Calculated properties

Crystal  Space group  System  Theory  Remark  Defect formation energy [eV]
Ba3In4Ge2  C2/m  neutral In monovacancy (next to 1 Ge and 2 In), pure-element reservoirs, 27-atom supercell  DFT-r2SCAN  doubtful: it includes the strain energy of another functional's geometry  1.17
PdAl6Ge2  P31m  neutral Ge monovacancy, pure-element reservoirs, 27-atom supercell  DFT-PBEsol  -  0.72